According to r²SCAN+rVV10, BiLa2S [R-3m] has a quadrupole coupling size (Bi) of 31.5 MHz, a highest NQR line (Bi) of 5.25 MHz, a field gradient Vzz (S) of -1.21 ×10²¹ V/m², a field gradient's asymmetry (S) of 0.00, a quadrupole coupling size (S) of 2.03 MHz and a highest NQR line (S) of 1.02 MHz.

At the r²SCAN+U level, SrLaCoO4 [I4mm] shows an elastic constant (C11) of 325 GPa, an elastic constant (C12) of 63.5 GPa, an elastic constant (C13) of 97.0 GPa, an elastic constant (C33) of 293 GPa, an elastic constant (C44) of 79.9 GPa and an elastic constant (C66) of 84.1 GPa.